Calculated properties

r2SCAN+D4 run on Br2CaI4Th (space group C2) (remark: doubtful) finished: electron band mass = 1.86 mₑ
r2SCAN+SOC run on In2N5PSi2Sr2 (space group P1) finished: electron band mass = 0.32 mₑ
r²SCAN run on Ag2GaS4Sc (space group I-4) finished: electron band mass = 0.93 mₑ
HSE06 run on CrLa2MoO8 (space group C2) (remark: doubtful) finished: electron band mass = 2.20 mₑ
r²SCAN run on HgS2Se2Zn3 (space group Cmm2) finished: electron band mass = 0.12 mₑ
HSE06 run on AuLaOS (space group Cmme) (remark: doubtful) finished: electron band mass = 0.34 mₑ
r2SCAN+D4 run on AsBi2Na3Sr3Zn3 (space group Imm2) (remark: doubtful) finished: electron band mass = 0.23 mₑ
LDA run on Br2HgO2Sr2 (space group C2/m) finished: electron band mass = 0.45 mₑ
r²SCAN run on Ga2AlBAs4 (space group R3m) finished: electron band mass = 0.11 mₑ
r²SCAN run on Rb2K2AuICl2 (space group P2/m) finished: electron band mass = 0.62 mₑ
HSE06+D3(BJ) run on BrI3O4Sc4 (space group Cm) finished: electron band mass = 1.36 mₑ
LAK run on Br6GeRbSc (space group P312) (remark: doubtful) finished: electron band mass = 6.84 mₑ
GGA-PBEsol run on Ag2PbS2Se2Sn (space group C2) finished: electron band mass = 0.48 mₑ
r²SCAN run on BiFTe (space group P63mc) (remark: doubtful) finished: electron band mass = 0.30 mₑ
GGA-PBEsol run on GaIn2N5Sc2 (space group C2/m) (remark: doubtful) finished: electron band mass = 0.19 mₑ
rVV10 run on BiF4O4P3 (space group P1) finished: electron band mass = 0.79 mₑ